OFR2 predicts that the (110) surface of AuCu4 in I4/mmm (7.7 Å film) (remark: doubtful: it includes the strain energy of another functional's geometry) has a surface energy of 1.5 J/m2. In the lab, Cu0.8Au0.2 (alloy) shows a mean surface energy of 1.16 J/m² (1123 K). r2SCAN+rVV10 predicts that the (10-11) surface of RaAs2O6 in P-31m (13.9 Å film) (remark: doubtful: the cell isn't fully relaxed) has a surface energy of 0.7 J/m2. r2SCAN gives the tetragonal AgAl2Ni (1 1 0) surface in P4/mmm (12.3 Å thin film) a surface energy of 1.3 J/m2. PET-OMAD-S (machine-learned potential) gives the (10-11) surface of Rh4Cu in R-3m (9.2 Å film) a surface energy of 2.5 J/m2.